{"compound": "Br3HgRb", "space_group": "C2/m", "system": "(001) surface plane, 10.2 Å film", "method": "DFT (PBEsol)", "ionization potential [eV]": 6.34}
{"compound": "PdCuSn2", "space_group": "P-3m1", "method": "DFT (PBEsol)", "lowest optical phonon at the zone centre (negative if imaginary) [cm⁻¹]": 120.0}
{"compound": "AlAuGeSe4", "space_group": "C2", "method": "DFT (PBEsol)", "volume [Å³/atom]": 24.1}
{"compound": "Zr2TiSn2Se10", "space_group": "C2/m", "system": "neutral Se vacancy (next to 1 Ti and 2 Zr), 30-atom cell, from the pure elements", "method": "r2SCAN+D3(BJ)", "formation energy [eV]": 2.86}
{"compound": "MnNb6Rh", "space_group": "Pm-3", "system": "neutral Mn antisite on the Nb site, 32-atom cell, from the pure elements", "method": "r2SCAN meta-GGA", "remark": "doubtful: the cells may be in different spin or electronic states, so their differences needn't come from the stated change", "formation energy [eV]": -1.27}
{"compound": "ordered Cs1.5Rb1.5Bi", "space_group": "P3m1", "system": "(11-20) surface plane, 16.1 Å film", "method": "DFT (PBEsol)", "surface energy [J/m2]": 0.20}
{"compound": "Mg8Pt2Ni", "space_group": "C2/m", "system": "(110) surface, 12.8 Å film", "method": "r2SCAN meta-GGA", "surface energy [J/m2]": 1.07}
{"compound": "HgPbSr", "space_group": "Cmc21", "system": "Ta-on-Sr substitution, 1 in 8", "method": "rev-vdW-DF2", "substitution energy [eV]": 4.89}
{"compound": "In3PtSn2Sr3", "space_group": "P31m", "system": "neutral Sn vacancy, 27-atom cell, from the pure elements", "method": "WC", "remark": "doubtful: it includes the strain energy of another functional's geometry", "formation energy [eV]": 1.32}
{"compound": "CaN4NaTa2", "space_group": "P2/m", "method": "PET-MAD-S 1.6 (machine-learned potential)", "energy of mixing from CaTaN2 and NaTaN2 in the R-3m structure [meV/atom]": -10.91}
{"compound": "Ag3MnSe4", "space_group": "I-42m", "system": "(100) surface plane, 5.8 Å film", "method": "AM05", "remark": "doubtful: it includes the strain energy of another functional's geometry", "surface energy [J/m2]": 0.29}
{"compound": "RbLiO", "space_group": "Pnma", "system": "S substituting for O, 1 in 8", "method": "SCAN+rVV10", "calculated widest gap near the Fermi level [eV]": 2.730, "calculated gap between filled and empty levels [eV]": 2.730}